Simulation summary

NbZrPb₂O₆ (#160), bismuth incorporated on the lead sublattice (Bi_Pb) (site 1 of 2), 1 in 8 | r2SCAN (remark: doubtful: a missing or small moment may come from starting with too little spin, or none) | energy of substitution: 0.9 eV
hafnium tritelluride (#11), sodium incorporated on the hafnium sublattice (Na_Hf), 1 in 8 | HSE06 (remark: doubtful: it includes the strain energy of another functional's geometry) | energy of substitution: 2.9 eV
Al₄W (#8), molybdenum incorporated on the tungsten sublattice (Mo_W) (10-fold site), 1 in 6 | LDA (remark: doubtful: it includes the strain energy of another functional's geometry) | energy of substitution: -0.5 eV
Cu₂CaAs₂ (#67), zinc incorporated on the copper sublattice (Zn_Cu) (5-fold site), 1 in 12 | PBEsol | energy of substitution: 0.2 eV
Cu3AsS4 (P-43m), P substituting for As, 1 in 4 | HSE06 (remark: doubtful: it includes the strain energy of another functional's geometry) | energy of substitution: -0.8 eV
CdBi2 (I4122), Ga substituting for Cd, 1 in 8 | HSE06 | energy of substitution: 0.2 eV
SnHfCd₂O₆ (#146), aluminum incorporated on the tin sublattice (Al_Sn), 1 in 4 | LDA (remark: doubtful: it includes the strain energy of another functional's geometry) | energy of substitution: -1.7 eV
ZnCu₂Zr₂ (#127), mercury incorporated on the zinc sublattice (Hg_Zn), 1 in 6 | HSE06 | energy of substitution: -0.3 eV
Ga₂In₅P₄As₃ (#8), silicon incorporated on the phosphorus sublattice (Si_P) (site 3 of 4), 1 in 12 | r2SCAN | energy of substitution: 1.9 eV
SeS (P212121), Br substituting for S (site 2 of 2), 1 in 16 | HSE06+D3(BJ) (remark: doubtful: it includes the strain energy of another functional's geometry) | energy of substitution: 0.6 eV
FeMnSi₄ (#123), lead incorporated on the silicon sublattice (Pb_Si) (next to 4 Mn and 1 Si), 1 in 36 | rev-vdW-DF2 (remark: doubtful: it includes the strain energy of another functional's geometry) | energy of substitution: 3.2 eV
sodium niobate (#161), mercury incorporated on the sodium sublattice (Hg_Na), 1 in 8 | MS-PBEl (remark: doubtful: it includes the strain energy of another functional's geometry) | energy of substitution: 4.7 eV
iron(III) fluoride (#141), ruthenium incorporated on the iron sublattice (Ru_Fe), 1 in 8 | r2SCAN | energy of substitution: 3.1 eV
chalcopyrite copper aluminum diselenide, silver incorporated on the aluminum sublattice (Ag_Al), 1 in 8 | r²SCAN+D3(BJ)-ATM (remark: doubtful: it includes the strain energy of another functional's geometry) | energy of substitution: 2.7 eV
AlInAs₂ (#38), lead incorporated on the indium sublattice (Pb_In) (8-fold site), 1 in 12 | r2SCAN | energy of substitution: 0.1 eV
Ni₂Pt₉Co (#123), zinc incorporated on the nickel sublattice (Zn_Ni), 1 in 8 | PBEsol | energy of substitution: -1.0 eV
HgCd₂Mg₃S₆ (#156), lithium incorporated on the mercury sublattice (Li_Hg), 1 in 4 | r²SCAN+D4 | energy of substitution: -1.0 eV
ZrSrPI (#160), sodium incorporated on the strontium sublattice (Na_Sr), 1 in 7 | PBEsol | energy of substitution: 0.9 eV
Co₃Si (#194), niobium incorporated on the cobalt sublattice (Nb_Co), 1 in 18 | r2SCAN | energy of substitution: 0.0 eV
In₂RhS₄ (#74), phosphorus incorporated on the sulfur sublattice (P_S) (next to 3 In and 1 Rh), 1 in 16 | r²SCAN+SOC (remark: doubtful: it includes the strain energy of another functional's geometry) | energy of substitution: 0.9 eV
RuSi₄P₄ (#1), tin incorporated on the phosphorus sublattice (Sn_P) (site 4 of 4), 1 in 24 | PBEsol | energy of substitution: 2.7 eV
HgCu₂GeS₂Se₂ (#5), bismuth incorporated on the selenium sublattice (Bi_Se), 1 in 8 | PBEsol | energy of substitution: 1.4 eV
Mg2YIn3 (C2/m), Zn substituting for In (next to 4 In, 4 Mg and 4 Y), 1 in 18 | PBEsol | energy of substitution: 0.5 eV
InPd₂ (#62), gold incorporated on the palladium sublattice (Au_Pd) (site 1 of 2), 1 in 16 | r²SCAN+rVV10 | energy of substitution: 0.4 eV